When Ag2Co2AlGaO6 (space group Pmm2) (+2.4% biaxial strain in the (001) plane) is calculated with CHGNet 0.3.0 (machine-learned potential) (remark: not the ground state; doubtful: it relaxed to a cell whose proportions differ from the given one's by over 8%), the atomic volume is 12.4 Å^3/atom. When GeSiN2O (space group P21) (-1.5% biaxial strain in the (010) plane) is calculated with HSE06@PBE, the calculated Eg (direct) is 5.645 eV. When TiSiS4 (space group P2) is calculated with r²SCAN, the hole effective mass (harmonic mean over directions) is 1.018 m_e. We ran AM05 on rock-salt ZrN (-0.75% (001) biaxial strain) (remark: without LO-TO splitting) and found that its top zone-centre optical mode is 522 cm⁻¹.